Compound  Case  Functional  Remark  Average Bader charge on the bonded Si neighbours prior to recoil [e]
(2×1)-reconstructed Si(100) surface with each dimer bearing one H and one OH, the latter always on the same side of the row, and then 0.8 × 10¹⁴ cm⁻² of F put in place of OH  recoil ejection of F from the surface, F recoil perpendicular to and away from the surface, site 0.59 Å below the outermost atom, 1 F–Si surface bond, cell area 1.18 nm², 0 K  r²SCAN  Bader's method divides the host's own bonds unreliably  0.81